DFT results

1. α-cristobalite SiO2(101) with 4.9 single silanols per nm², band of the bend of OH bonded to Si (mixed with the Si-O stretch of OH bonded to Si; motion of the slab's own bonds; the lower in wavenumber of 2 such; one mode per cell) at the reacting site before the step O-SiMe3* + ZrCl4 → O-ZrCl3* + SiMe3Cl (earlier: SiMe3(NMe2) binds at O-H and loses NMe2 as HNMe2), 1.6 nm² cell: r2SCAN+rVV10 (remark: not checked against measurements) IR band intensity per simulation cell (electric field along the surface normal) 0.4 km/mol
2. La/V co-substituted Pca2₁ ZrO2 (La on 9.38% of cation sites, V on 9.38% of cation sites), cell and ions relaxed to zero stress, single Zr26La3V3O64 SQS cell: PBEsol (remark: the polar phase is strongly distorted) average clamped static dielectric constant 34.5, clamped static relative permittivity along a (long axis) 26.3, ε_22^S (static) 36.1, clamped static relative permittivity along the polar axis c 40.9
3. surface reaction CH3CH2I_ads → CH2CH2I_ads + H_ads on Ir(111) with 7.8 × 10¹⁴ cm⁻² of preadsorbed CO, supercell area of 1.03 nm²: r2SCAN+rVV10//rev-vdW-DF2 (remark: the same calculation in rev-vdW-DF2 missed its lab check on clean surfaces' barriers; the layer rearranges into a higher form than its reference, and a lower one may exist; the barrier may be too high, as the path starts above the reactants' lowest state) reaction barrier measured from the adsorbed reactant 1.57 eV, reverse activation energy relative to the separately adsorbed products 1.13 eV
4. monoclinic HfO2, Al_Hf-Nb_Hf associate, charge +1, spin 1/2, about C1 symmetry, nucleus: Nb with 7 O at 1.94 to 2.27 Å, part of the defect, 4.04 Å from the atom with the most spin: PBEsol on HSE06 geometries (remark: not checked against measurements; a lower, rearranged state exists) C_Q(⁹³Nb) -82.7 MHz
5. ScF3 bulk phase [Pm-3m], etch reaction ScF3(s) + 3 HNMe2(g) → Sc(NMe2)3(g) + 3 HF(g): r2SCAN+rVV10 ΔE_rxn per atom removed (overall reaction) 7.86 eV
6. initially clean Mo(110) with 1.2 H atoms added per nm², recoil ejection of Mo from the surface, outward normal kick of 7.981 eV, Mo site with 10 Mo-Mo and 1 Mo-H bonds to the surface, 1.11 Å down from the uppermost atom, 0.84 nm² surface cell at 0 K, one trajectory: r2SCAN molecular dynamics upward displacement of the Mo atom at 137.19 fs 3.53 Å, upward displacement of the Mo atom at 174.59 fs 4.01 Å, upward displacement of the Mo atom at 220.79 fs 4.52 Å
7. antipolar orthorhombic (Pbca) Hf0.5Zr0.5O2 with N on 3.12% of the anion sites and F on 3.12% of the anion sites, stress-free, one quasi-random Hf16Zr16O60N2F2 cell: HSE06 on r2SCAN+rVV10 geometries (remark: not checked against measurements) relative energy (polar Pca2_1 phase = 0) -9.4 meV per formula unit
8. amorphous In-Ga-Zn oxide (In:Ga:Zn = 1:4:1), O atom (bonded to 1 Ga and 2 Zn; 3.69 Å from the defect) at an O vacancy holding two H (charge +2; as one H on metal and a hydroxyl; the missing O was bonded to 3 Ga and 1 Zn; nearest metals Ga at 1.8 Å, Ga at 2.0 Å, Ga at 2.4 Å, Zn at 2.7 Å and Ga at 3.5 Å): LAK on r2SCAN geometries (remark: such values missed their lab check; a learned potential made the glass) C_Q(¹⁷O) 5.04 MHz